{"compound": "Sc2NbB6", "space_group": "P6/mmm", "system": "(11-21) surface", "method": "BEEF-vdW, on RPBE's structures", "O adsorption energy (BEEF-vdW) [eV]": -2.63}
{"compound": "cubic GaCo2Ge(110)", "space_group": "Fm-3m, no. 225", "method": "BEEF-vdW, on RPBE's structures", "O adsorption energy (BEEF-vdW) [eV]": 0.19}
{"compound": "rhombohedral PtS(0001)", "space_group": "R-3m, no. 166", "method": "BEEF-vdW, on RPBE's structures", "O adsorption energy (BEEF-vdW) [eV]": 1.14, "BEEF-vdW-computed energy of adsorption for OOH [eV]": 4.17, "BEEF-vdW adsorption energy of O relative to that of OOH [eV]": -3.02}
{"compound": "Pd3Se8", "space_group": "R-3", "system": "(10-11) surface", "method": "BEEF-vdW, on RPBE's structures", "O adsorption energy (BEEF-vdW) [eV]": 1.77, "BEEF-vdW-computed energy of adsorption for CO [eV]": -0.24, "BEEF-vdW adsorption energy of O relative to that of CO [eV]": 2.01}
{"compound": "hcp Co(0001)", "method": "BEEF-vdW, on RPBE's structures", "O adsorption energy (BEEF-vdW) [eV]": -0.16}